## tetragonal AlCoY2 (110) (P4/mmm), 4.8 Å thick layer
PBEsol+SOC results
remark: doubtful: it includes the strain energy of another functional's geometry
specific surface energy: 1.25 J/m²

## tetragonal Ga2Sr3O6 (101) (I4/mmm), 7.6 Å thick layer
DFT-r2SCAN results
specific surface energy: 0.93 J/m²

## monoclinic GaKSe2 (001) (C2/c), 21.4 Å thick layer
DFT-r2SCAN results
specific surface energy: 0.34 J/m²

## monoclinic GaLa2N3 (001) (C2/c), 11.9 Å thick layer
PET-OMat-S (machine-learned potential) results
specific surface energy: 1.13 J/m²